1. GaTlPAs [#156], uniaxially strained by -2% along [0001]: GGA-PBE (remark: doubtful) average DOS within approximately ±0.2 eV of the Fermi level 0.042 states/eV per atom